DFT results

the reaction AlH(Cp)* → Al(Cp)* + H* on Al-terminated Ni2Al3(10-11) was studied in rev-vdW-DF2 (remark: this method missed its lab check), where its activation energy from the adsorbed reactant equals 0.24 eV.